Simulation summary

amorphous In-Zn oxide (In:Zn = 1:5), Zn atom (neighbours O at 1.94, 2.01, 2.08 and 2.10 Å; nearest metal Zn at 2.89 Å; 5.36 Å from the defect) at an O vacancy holding one H (charge 0; as H on metal; the missing O was bonded to 3 In; nearest metals In at 2.1 Å, In at 2.2 Å, In at 2.8 Å, In at 3.5 Å and Zn at 3.6 Å) by LAK on r2SCAN geometries (remark: a learned potential made the glass; it may ionize in a larger cell; this form is never the stable one in HSE06) => s-orbital spin population in the atom's PAW sphere 0.003 electrons, np↑ − np↓ within the atomic PAW sphere 0.002 electrons, d spin density integrated over the atom's PAW sphere 0.002 electrons
amorphous In-Ga-Zn oxide (In:Ga:Zn = 3:2:1), In atom (neighbours O at 2.05, 2.10, 2.12, 2.14 and 2.19 Å; nearest metal Ga at 3.09 Å; 3.77 Å from the defect) at an O vacancy holding one H (charge 0; as H on metal; the missing O was bonded to 1 In, 1 Ga and 2 Zn; nearest metals Zn at 1.9 Å, Ga at 1.9 Å, Zn at 2.4 Å, In at 2.4 Å and Ga at 2.6 Å) by DFT (r2SCAN) (remark: a learned potential made the glass; this form is never the stable one in HSE06) => s-orbital spin population in the atom's PAW sphere 0.001 electrons, np↑ − np↓ within the atomic PAW sphere 0.001 electrons, d spin density integrated over the atom's PAW sphere 0.001 electrons
amorphous Ga-Zn oxide (Ga:Zn = 2:1), O atom (neighbours Ga at 1.87 Å (which has 4 O), Ga at 1.90 Å (5 O), Ga at 1.91 Å (3 O); 4.31 Å from the defect) at an O vacancy holding one H (charge 0; as H on metal; the missing O was bonded to 2 Ga and 2 Zn; nearest metals Zn at 1.9 Å, Ga at 2.0 Å, Zn at 2.4 Å, Ga at 2.4 Å and Zn at 3.4 Å) by LAK on r2SCAN geometries (remark: a learned potential made the glass; it may ionize in a larger cell; this form is never the stable one in HSE06) => s-orbital spin population in the atom's PAW sphere 0.013 electrons, np↑ − np↓ within the atomic PAW sphere 0.073 electrons
amorphous InGaZnO4 of low density (5.53 g/cm³), In atom (neighbours O at 2.12, 2.16, 2.24 and 2.42 Å; nearest metal Zn at 3.14 Å; 2.63 Å from the defect) with the most spin in its sphere at an O vacancy holding one H (charge 0; as H on metal; the missing O was bonded to 1 In, 1 Ga and 1 Zn; nearest metals Ga at 1.7 Å, Zn at 2.2 Å, In at 2.6 Å, Zn at 3.1 Å and Zn at 3.5 Å) by LAK on r2SCAN geometries (remark: a learned potential made the glass; this form is never the stable one in HSE06) => s-orbital spin population in the atom's PAW sphere 0.213 electrons, np↑ − np↓ within the atomic PAW sphere 0.095 electrons, d spin density integrated over the atom's PAW sphere -0.011 electrons
amorphous 3:1:1 indium-gallium-zinc oxide, In atom (neighbours O at 2.11, 2.16, 2.17, 2.17, 2.22 and 2.35 Å; nearest metal Zn at 2.95 Å; 3.39 Å from the defect) at an O vacancy with one H 2.4 Å away (charge 0; as H on metal; the missing O was bonded to 3 In and 1 Ga; the metals nearest to the vacant site are Ga at 1.6 Å, In at 2.3 Å, In at 2.5 Å, In at 3.6 Å and Ga at 3.8 Å) by DFT (r2SCAN) (remark: a learned potential made the glass; it may ionize in a larger cell; this form is never the stable one in HSE06) => s-orbital spin population in the atom's PAW sphere 0.004 electrons, np↑ − np↓ within the atomic PAW sphere 0.004 electrons, d spin density integrated over the atom's PAW sphere 0.002 electrons
amorphous GaZnO_x (Ga/Zn = 1/2), Zn atom (neighbours O at 1.87 and 1.88 Å; nearest metal Zn at 2.59 Å; 2.51 Å from the defect) at an O vacancy holding one H (charge 0; as H on metal; the missing O was bonded to 1 Ga and 3 Zn; nearest metals Ga at 2.0 Å, Zn at 2.0 Å, Zn at 2.5 Å, Zn at 2.5 Å and Zn at 2.8 Å) by DFT (r2SCAN) (remark: a learned potential made the glass; this form is never the stable one in HSE06) => s-orbital spin population in the atom's PAW sphere 0.069 electrons, np↑ − np↓ within the atomic PAW sphere 0.062 electrons, d spin density integrated over the atom's PAW sphere 0.015 electrons
amorphous 1:2:1 indium-gallium-zinc oxide, O atom (neighbours Ga at 1.84 Å (which has 3 O), Ga at 1.86 Å (4 O), Zn at 2.05 Å (5 O); 2.75 Å from the defect) at an O vacancy holding one H (charge 0; as H on metal; the missing O was bonded to 2 Ga and 1 Zn; nearest metals Ga at 1.7 Å, Ga at 1.9 Å, Zn at 2.6 Å, Ga at 3.0 Å and Ga at 3.2 Å) by LAK on r2SCAN geometries (remark: a learned potential made the glass; it may ionize in a larger cell; this form is never the stable one in HSE06) => s-orbital spin population in the atom's PAW sphere 0.005 electrons, np↑ − np↓ within the atomic PAW sphere 0.053 electrons
amorphous 4:1:1 indium-gallium-zinc oxide, In atom (neighbours O at 2.04, 2.06, 2.20, 2.25, 2.43 and 2.45 Å; nearest metal Zn at 2.94 Å; 5.48 Å from the defect) at an O vacancy with one H 4.0 Å away (charge 0; as H on metal; the missing O was bonded to 3 In and 1 Ga; the metals nearest to the vacant site are In at 1.8 Å, In at 1.9 Å, In at 2.5 Å, In at 3.3 Å and In at 3.4 Å) by HSE06 on r2SCAN geometries (remark: a learned potential made the glass; it may ionize in a larger cell; this form is never the stable one in HSE06) => s-orbital spin population in the atom's PAW sphere 0.002 electrons, np↑ − np↓ within the atomic PAW sphere 0.001 electrons, d spin density integrated over the atom's PAW sphere 0.001 electrons